Crystal & Symmetry & Theory & Remark & E$_f$ [eV per atom] & observed \\
\hline
PdSi & #216 & r2SCAN meta-GGA & - & 0.0 & PdSi (Pnma): formation enthalpy -0.3 eV/atom \\
TaMoNiAl & #216 & rMS-RPBEl & - & -0.2 & - \\
Mg2TeCl2 & P-3m1 & HSE06+D3(BJ) & - & -1.6 & - \\
Rh$_2$Al$_2$Si & #164 & MACE-MPA-0 (machine-learned potential) & - & -0.8 & - \\
YBi$_2$Cu$_3$O$_6$ & #12 & DFT (PBEsol) & - & -1.4 & - \\
Ba$_2$BiSbO$_2$Te$_3$ & #8 & DFT (PBEsol) & - & -1.4 & - \\
C$_{16}$H$_8$F$_2$N$_2$O$_2$ & #14 & SevenNet-l3i5 (machine-learned potential) & doubtful: it includes the strain energy of another functional's geometry & -0.3 & - \\
Po$_2$As$_2$Se & #166 & DFT-LDA & doubtful: it includes the strain energy of another functional's geometry & 0.0 & - \\
LuNb2Al4 & I4/mmm & PET-OMat-S (machine-learned potential) & - & -0.4 & - \\
WTeO6 & P4/mmm & r2SCAN meta-GGA & - & -1.6 & - \\
Hf$_2$IrRhPd$_2$Ga$_2$ & #115 & r2SCAN meta-GGA & - & -0.8 & - \\
MgZn$_3$Po$_4$ & #215 & r2SCAN meta-GGA & - & -0.4 & - \\
CsMnFeO$_6$ & #162 & r2SCAN meta-GGA & not the ground state & -1.3 & - \\
TiFe2Al & P4/mmm & PET-OMat-S (machine-learned potential) & - & -0.4 & - \\
AuRhSe$_2$ & #194 & r2SCAN meta-GGA & - & -0.4 & - \\
SrPtZn4 & P-6m2 & HSE06 hybrid DFT & doubtful: it includes the strain energy of another functional's geometry & -0.4 & - \\
Pb$_3$SnHgS$_5$ & #160 & DFT (PBEsol) & - & -0.4 & - \\
PAuF6 & Fm-3m & SevenNet-l3i5 (machine-learned potential) & - & -2.0 & - \\
TiVS$_3$Se & #6 & rVV10 & - & -1.1 & - \\
BaZn$_2$Si & #194 & r2SCAN meta-GGA & - & -0.2 & - \\
SbAlO$_3$ & #160 & HSE06 hybrid DFT & - & -2.1 & - \\
HfAl$_4$C$_5$ & #166 & r2SCAN meta-GGA & - & 0.1 & - \\
Zr2OsCo & R-3m & r2SCAN meta-GGA & not the ground state & -0.5 & - \\
CaSnSeO6 & P312 & RPA@r2SCAN & - & -1.7 & - \\